We ran r2SCAN on the YNi<sub>4</sub>Sn (1 1 0) surface (Cmmm) (no spin) and found that its γ<sub>surf</sub> is 1.69 J/m².